Simulation summary

At the r2SCAN meta-GGA level, Hf in place of Si at the interface of SiO2 on 4H-SiC(0001) (0.58×10¹⁴ per cm²) (remark: a nearly equal site gives another shift; includes band bending; an idealized interface; this method failed its lab check) shows a dopant-induced potential step at the SiO$_{2}$/SiC interface (positive when SiO$_{2}$ bands rise relative to SiC) of 0.07 eV.
According to r2SCAN meta-GGA, Bi in place of Ge or Si at the interface of SiO2 on Si0.75Ge0.25(001) (1.66×10¹⁴ per cm²) (remark: includes band bending; an idealized interface; this method failed its lab check) has a dopant-induced potential step at the SiO$_{2}$/Si$_{0.75}$Ge$_{0.25}$ interface (positive when SiO$_{2}$ bands rise relative to Si$_{0.75}$Ge$_{0.25}$) of -0.35 eV.
According to r2SCAN meta-GGA, B_Si at the abrupt SiO$_{2}$/Si(001) interface (1.69×10¹⁴ cm⁻²) (remark: includes band bending; an idealized interface; this method failed its lab check) has an electron potential energy step due to the dopant, SiO$_{2}$ side minus Si side of 0.44 eV.
According to HSE06 hybrid DFT, In_Si at the abrupt SiO$_{2}$/Si(001) interface (1.69×10¹⁴ cm⁻²) (remark: includes band bending; an idealized interface; this method failed its lab check) has an electron potential energy step due to the dopant, SiO$_{2}$ side minus Si side of 0.16 eV.
According to HSE06 hybrid DFT, Sb_Si at the abrupt SiO$_{2}$/Si(001) interface (1.69×10¹⁴ cm⁻²) (remark: a nearly equal site gives another shift; includes band bending; an idealized interface; this method failed its lab check) has an electron potential energy step due to the dopant, SiO$_{2}$ side minus Si side of -0.58 eV.
At the r2SCAN meta-GGA level, La occupying the Si site at the SiO$_{2}$/Si(001) boundary, graded model (0.42×10¹⁴ cm⁻²) (remark: a nearly equal site gives another shift; includes band bending; an idealized interface; this method failed its lab check) shows an electron potential energy step due to the dopant, SiO$_{2}$ side minus Si side of -0.38 eV.
At the HSE06 hybrid DFT level, Cu_i at the SiO$_{2}$/4H-SiC(0001) interface (1.74×10¹⁴ cm⁻²) (remark: includes band bending; an idealized interface; this method failed its lab check) shows a dopant-induced potential step at the SiO$_{2}$/SiC interface (positive when SiO$_{2}$ bands rise relative to SiC) of -0.21 eV.
According to r2SCAN meta-GGA, As occupying the Si site at the SiO$_{2}$/Si(001) boundary, graded model (0.84×10¹⁴ cm⁻²) (remark: a nearly equal site gives another shift; includes band bending; an idealized interface; this method failed its lab check) has an electron potential energy step due to the dopant, SiO$_{2}$ side minus Si side of -0.45 eV.
According to HSE06 hybrid DFT, Ge- or Si-site Al at the SiO$_{2}$-on-Si$_{0.5}$Ge$_{0.5}$(001) interface (1.62×10¹⁴ cm⁻²) (remark: includes band bending; an idealized interface; this method failed its lab check) has a dopant-induced potential step at the SiO$_{2}$/Si$_{0.5}$Ge$_{0.5}$ interface (positive when SiO$_{2}$ bands rise relative to Si$_{0.5}$Ge$_{0.5}$) of 0.61 eV.
At the HSE06 hybrid DFT level, Na as an interstitial at the interface of SiO2 on Si(001), graded model (1.69×10¹⁴ per cm²) (remark: includes band bending; a lone dopant may differ; an idealized interface; this method failed its lab check) shows an electron potential energy step due to the dopant, SiO$_{2}$ side minus Si side of -2.01 eV.
According to r2SCAN meta-GGA, B in place of Ge or Si at the interface of SiO2 on Si0.5Ge0.5(001) (1.62×10¹⁴ per cm²) (remark: includes band bending; an idealized interface; this method failed its lab check) has a dopant-induced potential step at the SiO$_{2}$/Si$_{0.5}$Ge$_{0.5}$ interface (positive when SiO$_{2}$ bands rise relative to Si$_{0.5}$Ge$_{0.5}$) of 0.55 eV.
According to r2SCAN meta-GGA, interfacial K interstitial in the graded model of SiO$_{2}$ on Si(001) (1.69×10¹⁴ cm⁻²) (remark: includes band bending; a lone dopant may differ; an idealized interface; this method failed its lab check) has an electron potential energy step due to the dopant, SiO$_{2}$ side minus Si side of -2.57 eV.